Q: What does r2SCAN give for hexagonal wurtzite CdS (P6₃mc) containing 2.8×10²⁰ In per cm³ on Cd sites, 1.39% of them (periodic impurity array (q = 0), undoped r2SCAN+rVV10 latt. params., w/o SOC) (remark: not checked against measurements)?
A: The scattering potential of the dopant for conduction electrons (product of cell volume and r.m.s. matrix element, wave vector change 0.31 Å⁻¹, 0.46 eV from the band edge) is 220 eV Å³.